First-principles data

According to r2SCAN+rVV10, the reaction Si3H8(g) + H* → Si2H5* + SiH4(g) (exchange with a surface group; the molecule's Si atom gives one of its own H atoms to the leaving group, and takes the surface's) at a surface Sn atom next to Ge on hydrogen-passivated germanium (001) surface with 2×1 periodicity (surface cell area 2.56 nm²) has a formed Si-Sn bond length in the final state (FS) of 2.57 Å and a formed Si-H bond length in the final state (FS) of 1.49 Å.